Simulation summary

lutetium scandium oxide (LuSc3O6) [R3] / r²SCAN / bulk modulus 181 GPa
Ba2In2O5 [Ima2] / r²SCAN / energy of formation -2.32 eV/atom
B7O2N5F2 [P2_1/m] / r2SCAN+rVV10 / volume 9.8 Å³/atom
Al2Mg2Ge2O9 [P-3c1] / r²SCAN / volume 9.3 Å³/atom
titanium aluminum germanide (TiAl2Ge) [I4/mmm], (112) face / r²SCAN / surface energy 1.12 J/m2
aluminum titanium nitride (AlTi7N8) [Fm-3m] / r²SCAN / shear modulus 194 GPa / Young's modulus 476 GPa
intermetallic Sc8Al [Cmcm] / r²SCAN / bulk modulus 60 GPa
silver chromium tin telluride (Ag4CrSn3Te8) [R-3m] / r²SCAN / shear modulus 24 GPa / Young's modulus 64 GPa
Ba3PO2N2F [C2/c] / r²SCAN / net moment 0.00 μB/atom
scandium indium tin sulfide (ScInSnS3) [P2_1/m] / r2SCAN+rVV10 / density 4.28 g/cm³ / energy above competing phases 69 meV/atom / cohesive energy 4.44 eV/atom
Tl2SiO5 [C2/c], (11-1) surface / r²SCAN / surface energy 0.74 J/m2
H4OCdCl2I2 [C2/m] / r2SCAN+rVV10 / net moment 0.00 μB/atom
ZnCu2GeO4 [C2/m] / r²SCAN / volume 11.1 Å³/atom
intermetallic YIr [Cmcm] / r²SCAN / density 10.77 g/cm³ / cohesive energy 6.43 eV/atom / states at Fermi level 0.258 per eV per atom
GeS2 [P-3m1] / HSE06 / computed band gap 1.29 eV; vs experiment: GeS2 (phase not stated): band gap 3.4 eV
Cd2Cu6Na4As4S13 [I-42m] / HSE06 / net moment 0.00 μB/atom
LuCuSe2 [C2/m] / DD-RSH-CAM with spin-orbit coupling / computed band gap 2.24 eV
lanthanum gold oxide (La15AuO24) [I4/m], (111) face / r²SCAN / surface energy 0.82 J/m2
rubidium scandium iodide (RbScI3) [P6_3/mmc] / r2SCAN+rVV10 / net moment 0.00 μB/atom
RhCo7As16O48 [C2/m] / r2SCAN+U / energy of formation -1.41 eV/atom
BeTi3Ge4Sb2 [P4/nmm] / r²SCAN / net moment 0.00 μB/atom
Al6TlZr6C9Sb2 [P-3m1] / r2SCAN+rVV10, for its lowest face / surface energy 0.39 J/m² / work function 3.94 eV
LaB3N [I4/mmm], neutral nitrogen vacancy, N-rich / r²SCAN / defect formation energy 2.03 eV
AgBO2 [I-42d] / HSE06+D3 / computed least direct gap 3.39 eV / computed band gap with spin-orbit coupling 2.86 eV / density 6.95 g/cm³ / energy above competing phases 120 meV/atom